## bare Ru(0001) versus amorphous SiO2 with 4.1 OH per nm², initial uptake of bis(hexafluoroacetylacetonato)copper with no inhibitor, precursor at 10 Pa
transition-state theory on r2SCAN+rVV10 (no better than guessing on published processes) results
remark: this method missed its lab check on sticking probabilities; first steps on ideal surfaces, not a film's selectivity; one patch of a glass that a learned potential made; the limits are for a further step that takes 1 s or no time; the slab has a lower form; this approach missed its lab check on selectivity; uptake on Ru(0001) may be too high
lower bound on the uptake rate on Ru(0001) relative to that on SiO2 at 150 °C, as log10: 0.0
upper limit of log10 of the uptake rate on Ru(0001) over that on SiO2 at 150 °C: 3.2